The point defect Vac_Al^× in InAlB2N4 [Pmm2] (cell size N_atoms = 32) was studied in HSE06, where its theoretical gap between filled and empty levels equals 1.376 eV, its net spin moment of the cell equals 1 μB and its largest spin moment on one atom equals 0.358 μB. Within PBEsol, the point defect Fe_Mn in Cs2MnCl4 [C2/m] (1/4 substitution) is found to have a theoretical gap between filled and empty levels of 0.219 eV. Within LDA, the point defect Ca_Ga in SC16 GaAs (1/16 substitution) is found to have a theoretical gap between filled and empty levels of 0.000 eV. TiSn3SSe7 [P3m1] was studied in BEEF-vdW, where its theoretical gap between filled and empty levels equals 0.190 eV. The point defect Ge_O in AgNCO [P2_1/m] (1/8 substitution) was studied in RS-DDH, where its theoretical gap between filled and empty levels equals 2.055 eV and its net spin moment of the cell equals 2 μB. Within HSE06+D3(BJ), the point defect Au_Se (site 2 of 2) in GaSe [P-6m2] (1/16 substitution) is found to have a theoretical gap between filled and empty levels of 0.000 eV. A neutral Sn interstitial in Sn2GeSi9 [P1] (24-atom cell) was studied in PBEsol, where its theoretical gap between filled and empty levels equals 0.000 eV. Within PBEsol, the point defect Ag_Sn in Pb2SnSSe2 [P-3m1] (1/4 substitution) is found to have a theoretical gap between filled and empty levels of 0.000 eV. Within HSE06, the point defect Ti_Sc (site 2 of 3) in Sc3In2AlN6 [Pmm2] (1/12 substitution) is found to have a theoretical gap between filled and empty levels of 0.000 eV. The point defect Al_Ge (site 1 of 11) in Sn2Ge11Si3 [Pm] (Al doping level: 2.27%) was studied in r2SCAN, where its theoretical gap between filled and empty levels equals 0.000 eV. Within BLYP, the point defect Vac_N^× (next to 3 Mg and 3 Mo) in MgZnMo2N4 [P-3m1] (cell size N_atoms = 32) is found to have a theoretical gap between filled and empty levels of 0.000 eV. Within SCAN+rVV10, the point defect As_Sb^× (site 3 of 4) in InGa4AsSb4 [Cm] (cell size N_atoms = 30) (remark: doubtful: the k-points may have missed a band edge, or a crossing of bands) is found to have a theoretical gap between filled and empty levels of 0.122 eV. The point defect Cu_i^× in Cr3AgO8 [P-1] (cell size N_atoms = 36) was studied in HSE06, where its theoretical gap between filled and empty levels equals 1.284 eV, its net spin moment of the cell equals 10 μB and its largest spin moment on one atom equals 2.526 μB. Within evGW0@r2SCAN, a substitutional vanadium impurity at the Ge site in alpha-PbO2-type GeO2 [Pbcn] (1/8 substitution) is found to have a theoretical gap between filled and empty levels of 2.412 eV. The point defect Te_Sb (site 2 of 4) in In8PAs3Sb4 [Cm] (1/12 substitution) was studied in PBEsol, where its theoretical gap between filled and empty levels equals 0.000 eV. Within optPBE-vdW, Ni3Pb2S2 [R-3m] is found to have a theoretical gap between filled and empty levels of 0.000 eV. The point defect P_S (site 3 of 3) in Y3NiAlS7 [P6_3] (1/14 substitution) was studied in r2SCAN0, where its theoretical gap between filled and empty levels equals 2.306 eV, its net spin moment of the cell equals 3 μB and its largest spin moment on one atom equals 1.485 μB. Ru substituting for Ge in half-Heusler TiPtGe [F-43m] (1 in 8) was studied in vdW-DF-C09, where its theoretical gap between filled and empty levels equals 0.151 eV. The point defect Se_S in MoSTe [P-6m2] (1/8 substitution) was studied in HSE06, where its theoretical gap between filled and empty levels equals 0.000 eV. Within PBEsol, the point defect Zn_Ga (site 2 of 4) in Ga4Al4As5Sb3 [P3m1] (1/12 substitution) is found to have a theoretical gap between filled and empty levels of 0.000 eV. The point defect Se_Mo^× (site 2 of 3) in Mo2S3Se [P-6m2] (cell size N_atoms = 36) was studied in rVV10, where its theoretical gap between filled and empty levels equals 0.000 eV. The point defect Cu_Pd in Rb2PdCl4F2 [C2/m] (1/4 substitution) was studied in RS-DDH, where its theoretical gap between filled and empty levels equals 1.818 eV, its net spin moment of the cell equals 1 μB and its largest spin moment on one atom equals 0.686 μB. Within PBEsol, Ge5Si3 [Amm2] is found to have a theoretical gap between filled and empty levels of 0.166 eV. A neutral Si vacancy (next to 3 Ge and 1 Si) in Sn3Ge5Si4 [Cm] (36-atom cell) was studied in HSE06, where its theoretical gap between filled and empty levels equals 0.000 eV. A substitutional vanadium impurity at the Fe site in ε-FeSi (1/16 substitution) was studied in PBEsol, where its theoretical gap between filled and empty levels equals 0.000 eV. The point defect Ru_In in WZ InAs (Ru doping level: 5.56%) was studied in PBEsol, where its theoretical gap between filled and empty levels equals 0.000 eV. Within HSE06, a neutral F vacancy (site 1 of 2) in BaInVF6 [P3m1] (27-atom cell) is found to have a theoretical gap between filled and empty levels of 0.722 eV, a net spin moment of the cell of 7 μB and a largest spin moment on one atom of 2.269 μB. Within HSE06, the point defect Vac_B^× (site 1 of 5) in InB5N4As2 [Cm] (cell size N_atoms = 36) is found to have a theoretical gap between filled and empty levels of 0.000 eV. Within HSE06, Cu substituting for Al in beta-Al2TiO5 [Cmcm] (1 in 12) is found to have a theoretical gap between filled and empty levels of 2.474 eV. The point defect Bi_Te (site 4 of 5) in MgCd4Te5 [R3m] (1/20 substitution) was studied in HSE06, where its theoretical gap between filled and empty levels equals 0.000 eV. Within AM05, the point defect Bi_S (site 4 of 4) in Cd4HgS4Se [P1] (1/12 substitution) (remark: doubtful: the moment doesn't fit the electron count, so bands are partly filled on this k-mesh) is found to have a theoretical gap between filled and empty levels of 0.000 eV. The point defect I_Se (site 5 of 6) in Ga7AlTe2Se6 [P3m1] (1/18 substitution) was studied in r2SCAN+D3(BJ), where its theoretical gap between filled and empty levels equals 0.000 eV.